Calculated properties

formula; system; functional; remark; lowest-formation-energy charge state at the VBM of monoclinic HfO2 [e]; stable q for EF = CBM of monoclinic HfO2 [e]
V_O–F complex near the m-HfO2(001)/a-SiO2 interface; 5.9 Å into the monoclinic HfO2 from interface 1; TASK; "one site in one model; shallow levels aren't counted"; 1; -1